Calculated properties

| formula | system | method | remark | result |
|---|---|---|---|---|
| hydroxylated (001) surface of anatase TiO2 with 4.7 terminal OH groups per nm² | Cl atom (bonded to Si) of intact adsorbed Si(nPr)Cl3, coverage 0.78 per nm² | r²SCAN ΔSCF on r²SCAN+rVV10 geometries | its lab check passed, but had no case like this; the real surface's full reconstruction is left out | Cl 2p3/2 BE (vs. E_vac of the adsorbate-free surface, one-point calibration to experiment) 204.82 eV |
| β-Si3N4(0001) with 6.0 OH and 6.0 NH per nm² | Cl atom (bonded to Al; accepting an H bond from O; one of 3 alike) of intact adsorbed AlCl3, coverage 0.67 per nm² | r²SCAN ΔSCF on r²SCAN+rVV10 geometries | its lab check passed, but had no case like this; the surface is metastable, as it has a lower form; a bond of the surface opens | Cl 2p3/2 BE (vs. E_vac of the adsorbate-free surface, one-point calibration to experiment) 204.68 eV |
| clean m-HfO2(-111) | Cl atom (bonded to Mo; 2.4 Å above the adsorbate-free surface's top heavy atom) of intact adsorbed MoOCl4, coverage 0.76 per nm² | HSE06 ΔSCF on r²SCAN+rVV10 geometries | its lab check passed, but had no case like this | Cl 2p3/2 BE (vs. E_vac of the adsorbate-free surface, one-point calibration to experiment) 204.36 eV |
| pristine Ir(111) | Cl atom (bonded to 3 Ir of the surface) of the adsorbed product of the step MoCl4* → MoCl3* + Cl* (earlier: MoCl5 dissociates at its bond to Cl), coverage 0.98 per nm² | RPBE ΔSCF on r²SCAN+rVV10 geometries | its lab check passed, but had no case like this; the product may have lower forms | BE(Cl 2p3/2) relative to the Fermi edge with single-line experimental calibration 198.73 eV |
| clean (0001)-oriented α-Al2O3 surface | Cl atom (in Cl2Si; bonded to Si, and to Al of the surface; Cl-Si 2.35 Å, Cl-surface Al 2.28 Å) of the adsorbed product of the step SiCl3* → SiCl2* + Cl* (earlier: Si2Cl6 dissociates at its bond to SiCl3; SiCl3 = trichlorosilyl), coverage 0.73 per nm² | r²SCAN ΔSCF on r²SCAN+rVV10 geometries | its lab check passed, but had no case like this; the product may have lower forms | Cl 2p3/2 BE (vs. E_vac of the adsorbate-free surface, one-point calibration to experiment) 205.21 eV |
| bare β-Ga2O3 (010) surface | Cl atom (in Cl4Ta; bonded to Ta) of reacted TaCl5 (split into Cl4Ta (on Ga and O) and Cl (on Ga)), coverage 0.73 per nm² | PBEsol ΔSCF on r²SCAN+rVV10 geometries | its lab check passed, but had no case like this; the surface is metastable, as it has a lower form; other products may be lower | Cl 2p3/2 BE (vs. E_vac of the adsorbate-free surface, one-point calibration to experiment) 204.45 eV |
| Si0.5Ge0.5(100)-(2×1) slab whose dimer atoms each carry one Cl | surface Cl atom (bonded to Si; 1.2 Å below the adsorbate-free surface's top heavy atom) beside intact adsorbed pyridine, coverage 0.82 per nm² | r²SCAN ΔSCF on r²SCAN+rVV10 geometries | one random arrangement of the alloy; a bond of the surface opens | Cl 2p3/2 BE (vs. E_vac of the adsorbate-free surface, one-point calibration to experiment) 203.54 eV |
| hydroxylated wurtzite ZnO(0001), with 5.6 bridging OH per nm² | Cl atom (bonded to Hf, and to Zn of the surface; one of 3 alike) of intact adsorbed HfCl4, coverage 0.92 per nm² | HSE06 ΔSCF on r²SCAN+rVV10 geometries | its lab check passed, but had no case like this; the slab has an unscreened polarization field; the slab's own field lowers the top's lines by roughly 0.2 eV against the substrate's; a bond of the surface opens | Cl 2p3/2 BE (vs. E_vac of the adsorbate-free surface, one-point calibration to experiment) 202.43 eV |
| a-SiO2 (4.1 F/nm²) | Cl atom (bonded to Al; one of 3 alike) of intact adsorbed AlCl3, coverage 0.69 per nm² | PBEsol ΔSCF on r²SCAN+rVV10 geometries | its lab check passed, but had no case like this; one small patch, and a learned potential made the glass; the surface is metastable, as it has a lower form | Cl 2p3/2 BE (vs. E_vac of the adsorbate-free surface, one-point calibration to experiment) 204.75 eV |